First-principles data

tetragonal TlS(100) surface in I4/mcm, tetragonal, 11.5 Å thick film / hybrid DFT (HSE06) / IP 6.15 eV
Fe₂PtPdNi₂(101) surface in P4/mmm, tetragonal, 10.2 Å thick film / hybrid DFT (HSE06) / D(E) averaged from about 0.2 eV below to about 0.2 eV above EF 0.412 states/eV per atom / near-EF spin polarization -36.31 % / largest atomic spin magnetic moment 3.522 μ_B
CaMgSbI, sheet / DFT-LDA / CBM depth below vacuum 3.89 eV
La₃Bi₂Se in P3̄m1, trigonal / r2SCAN-L / D(E) averaged from about 0.2 eV below to about 0.2 eV above EF 0.380 states/eV per atom
Mn₃Fe₆Pt₂Pd in Pmm2, orthorhombic, Ir_Pt (next to 6 Fe, 6 Mn, 1 Pd and 1 Pt), 1 out of 4 / DFT (r2SCAN) / unit-cell parameter a 4.169 angstrom / b lattice parameter 4.201 angstrom / c lattice constant 9.285 angstrom / average of the 14 shortest interatomic distances from the doping site 2.786 angstrom / relative change in mean atomic volume -0.631 %
Pb₂TaRuO₆ in R3̄, rhombohedral / DFT (PBEsol) / vt (polycrystal) 2.154 km s⁻¹ / Debye temperature derived from elastic moduli 311.4 K
WMo2SSe5 in Cm / r2SCAN+rVV10 / calculated band gap 1.02 eV
AgCu₂Al₂ in P4/mbm, tetragonal / PET-OMat-S (machine-learned potential) / mean atomic volume 14.5 Å³/atom
Cu₂InSe₂S in Cc, monoclinic / DFT-LDA / D(E) averaged from about 0.4 eV below to about 0.4 eV above EF 0.470 states/eV per atom
HfZr₆N₇ in C2/m, monoclinic, V_N[0] (site 4 of 4), simulation box of 28 atoms / hybrid DFT (HSE06) / D(E) averaged from about 0.4 eV below to about 0.4 eV above EF 0.283 states/eV per atom
PtSeTe in C2/m, monoclinic, V_Se[0] (site 1 of 2), 36-atom host supercell, chemical potentials taken from the elemental phases / HSE06+D3(BJ) (remark: doubtful: it includes the strain energy of another functional's geometry) / ΔEf 2.08 eV
CuSbS(010) surface in Pnma, orthorhombic, 5.9 Å thick film / PBEsol+D3(BJ) (remark: doubtful: it includes the strain energy of another functional's geometry) / surface formation energy 0.74 J m-2
chalcopyrite CuGaSe₂(110) surface, 4.0 Å thick film / HSEsol / CBM depth below vacuum 3.47 eV; vs experiment: CuGaSe2 (I-42d): electron affinity 4 eV
CaCu2As2 in Cmme, Ag substituting for Cu (5-fold site), 1 in 12 / DFT (PBEsol) / substitution energy E_sub 0.55 eV
ordered Ta₀.₅Nb₀.₅Mo in P4/mmm, tetragonal, Hf_Ta, 1 out of 8 / HISS / D(E) averaged from about 0.4 eV below to about 0.4 eV above EF 0.667 states/eV per atom
CrMn₂AuN in P2, monoclinic, As_Au, 1 out of 6 / DFT (r2SCAN) / D(E) averaged from about 0.4 eV below to about 0.4 eV above EF 0.398 states/eV per atom / near-EF spin polarization 0.50 % / net spin magnetisation per cell 0.400 μ_B / largest atomic spin magnetic moment 3.610 μ_B